Na₂VF₆ [C2/m, #12] | BLYP | computed energy gap 0.00 eV
MgCdZn2O4 [Pm], +3% biaxial strain in the (100) plane, other dimensions held | HSE06@PBE | computed energy gap 2.19 eV
Pb₂TiSnO₆ [P4mm, #99] | TPSS | computed energy gap 1.73 eV
ordered In₀.₇₅Ga₀.₂₅Se, freestanding sheet, +1.2% uniaxial strain in its plane, at right angles to a shortest lattice vector | HSE06@PBE | computed energy gap 2.02 eV
AlCu₂InO₄ [P3̄m1, #164], -2.4% biaxial strain in the (0001) plane, other dimensions held | HSE06 | computed energy gap 2.20 eV
GeSi2N4 [Cc], +1% uniaxial strain along [010] | LDA | computed energy gap 3.11 eV
ordered GeS₀.₁₂₅Se₀.₈₇₅ [Pm, #6], +2.4% uniaxial strain along [010], other dimensions held | HSE06@PBE | computed energy gap 1.43 eV
SbTaAs₂F₂ [P6̄m2, #187] | LDA+U | computed energy gap 0.00 eV